Computed values

We ran GGA-PBEsol on Cl diffusion within the Σ5 symmetric tilt grain boundary with (210) boundary plane and [001] tilt axis in fcc Au (remark: the same calculation in r2SCAN missed its lab check) and found that its relative stability of substitutional Cl (energy above the lowest-energy Cl state there) is 0.03 eV, its energy of the Cl–vacancy complex on Au sites above the most stable Cl configuration there is 0.00 eV and its ΔE of the Cl interstitial or interstitialcy vs. the most stable Cl configuration there is 0.42 eV.
When Cl diffusion along the coincidence interface of Rh(111) with TiN(001) (matched at 16:11 surface cells, rotated by 4.3°, TiN strained by 2.4% and -0.8%) is calculated with RPBE (remark: the same calculation in r2SCAN missed its lab check; an idealized interface), the relative stability of substitutional Cl (energy above the lowest-energy Cl state there) is 0.00 eV and the energy of the Cl–vacancy complex on Rh sites above the most stable Cl configuration there is 0.04 eV.